Computed values

Q: What does r²SCAN give for an O atom (bonded to 4 In; 3.19 Å from the defect) at an O vacancy (charge 0; the missing O was bonded to 2 In, 1 Ga and 1 Zn; nearest metals Ga at 1.4 Å, In at 2.0 Å, In at 2.2 Å, Zn at 2.6 Å and Ga at 3.2 Å) in amorphous In-Ga-Zn-O (In:Ga:Zn = 3:1:1) (remark: not checked against measurements; a learned potential made the glass; it may ionize in a larger cell; with the core hole its sign may differ)?
A: The initial-state O 1s binding-energy shift (relative to its element's mean in the defect-free film) is -0.32 eV and the initial-state O 1s binding-energy shift (relative to the same atom without the defect) is 0.01 eV.

Task: estimate the r²SCAN result for an O atom (neighbours In at 2.03 Å (which has 5 O), In at 2.05 Å (5 O), In at 2.08 Å (5 O); 3.04 Å from the defect) at interstitial H (charge -1; as H on metal; nearest metals Zn at 1.7 Å, Zn at 1.9 Å, In at 2.3 Å, Zn at 2.5 Å and Zn at 3.1 Å) in amorphous In-Ga-Zn-O (In:Ga:Zn = 5:1:6) (remark: not checked against measurements; a learned potential made the glass; usually not the lowest form at this charge; includes a lasting rearrangement of the glass; without the cell's charged background, about 0.2 eV higher per unit of positive charge; with the core hole its sign may differ).
Answer: initial-state O 1s binding-energy shift (relative to its element's mean in the defect-free film) -0.22 eV and initial-state O 1s binding-energy shift (relative to the same atom without the defect) 0.43 eV

Task: estimate the r²SCAN result for an O atom (bonded to 1 In and 2 Ga; 2.69 Å from the defect) at an O vacancy holding one H (charge -1; as H on metal; the missing O was bonded to 3 Ga and 1 Zn; nearest metals Ga at 1.5 Å, Ga at 1.8 Å, Zn at 2.2 Å, Ga at 2.4 Å and Zn at 3.4 Å) in amorphous In-Ga-Zn-O (In:Ga:Zn = 1:4:1) (remark: not checked against measurements; a learned potential made the glass; it may ionize in a larger cell; metals trap two of the electrons, and in HSE06 such forms are almost never as stable as charge +1; without the cell's charged background, about 0.2 eV higher per unit of positive charge; with the core hole its sign may differ).
Answer: initial-state O 1s binding-energy shift (relative to its element's mean in the defect-free film) -0.20 eV and initial-state O 1s binding-energy shift (relative to the same atom without the defect) -0.04 eV

Task: estimate the r²SCAN result for an O atom (bonded to 2 Ga and 2 Zn; 3.96 Å from the defect) at interstitial H (charge +1; as a hydroxyl; nearest metals In at 2.5 Å, Zn at 2.5 Å, Zn at 2.8 Å, In at 2.9 Å and In at 3.0 Å) in amorphous In-Ga-Zn-O (In:Ga:Zn = 3:2:1) (remark: not checked against measurements; a learned potential made the glass; without the cell's charged background, about 0.2 eV higher per unit of positive charge; with the core hole its sign may differ).
Answer: initial-state O 1s binding-energy shift (relative to its element's mean in the defect-free film) 0.28 eV and initial-state O 1s binding-energy shift (relative to the same atom without the defect) 0.36 eV

Task: estimate the r²SCAN result for an O atom (bonded to 2 Ga and 1 Zn; 3.64 Å from the defect) at interstitial H (charge -1; as H on metal; nearest metals Zn at 1.6 Å, In at 1.9 Å, Zn at 2.4 Å, Zn at 2.5 Å and Ga at 2.9 Å) in amorphous In-Ga-Zn-O (In:Ga:Zn = 2:1:3) (remark: not checked against measurements; a learned potential made the glass; usually not the lowest form at this charge; without the cell's charged background, about 0.2 eV higher per unit of positive charge; with the core hole its sign may differ).
Answer: initial-state O 1s binding-energy shift (relative to its element's mean in the defect-free film) 0.29 eV and initial-state O 1s binding-energy shift (relative to the same atom without the defect) -0.05 eV

Q: What does r²SCAN give for an O atom (bonded to 3 In and 1 Ga; 2.89 Å from the defect) at an O vacancy (charge 0; the missing O was bonded to 2 In and 1 Ga; nearest metals Ga at 1.6 Å, In at 1.9 Å, In at 2.6 Å, Ga at 3.1 Å and In at 3.6 Å) in a-In-Ga-O (cation ratio In:Ga = 2:1) (remark: not checked against measurements; a learned potential made the glass; with the core hole its sign may differ)?
A: The initial-state O 1s binding-energy shift (relative to its element's mean in the defect-free film) is 0.47 eV and the initial-state O 1s binding-energy shift (relative to the same atom without the defect) is 0.00 eV.

Q: What does r²SCAN give for an O atom (bonded to 1 Ga and 2 Zn; 2.63 Å from the defect) at interstitial H (charge +1; as a hydroxyl; nearest metals Ga at 2.2 Å, Zn at 2.3 Å, Zn at 2.3 Å, Zn at 2.7 Å and Zn at 2.8 Å) in amorphous In-Ga-Zn-O (In:Ga:Zn = 1:3:6) (remark: not checked against measurements; a learned potential made the glass; includes a lasting rearrangement of the glass; without the cell's charged background, about 0.2 eV higher per unit of positive charge; with the core hole its sign may differ)?
A: The initial-state O 1s binding-energy shift (relative to its element's mean in the defect-free film) is 0.00 eV and the initial-state O 1s binding-energy shift (relative to the same atom without the defect) is 0.44 eV.

Task: estimate the r²SCAN result for an O atom (bonded to 3 Ga; 2.79 Å from the defect) at an O vacancy holding two H (charge +2; as one H on metal and a hydroxyl; the missing O was bonded to 3 Ga; nearest metals Ga at 1.8 Å, Ga at 2.1 Å, Ga at 2.1 Å, Ga at 3.1 Å and Ga at 3.6 Å) in a-In-Ga-O (cation ratio In:Ga = 1:5) (remark: not checked against measurements; a learned potential made the glass; without the cell's charged background, about 0.2 eV higher per unit of positive charge; with the core hole its sign may differ).
Answer: initial-state O 1s binding-energy shift (relative to its element's mean in the defect-free film) 0.20 eV and initial-state O 1s binding-energy shift (relative to the same atom without the defect) 0.12 eV